Calculated properties

HISS gives a tellurium-on-oxygen substitution (Te_O) in m-hafnium oxide (O site with 4 Hf ligands, mean bond length 2.20 Å, net spin moment 1 μB when the charge is +5 and 0 μB when it is +4, metastable geometry at charge +5) (remark: it has rearranged away from the named sites; one charge is never the lowest (negative U); an unsure charge correction; the host also self-traps holes; such barriers missed their lab check, and real ones can be far lower) a classical hole-capture energy barrier from the crossing of the configuration-coordinate curves, initial charge +4 of 0.00 eV and an Eb (Marcus), hole capture, q = +4 of 0.00 eV.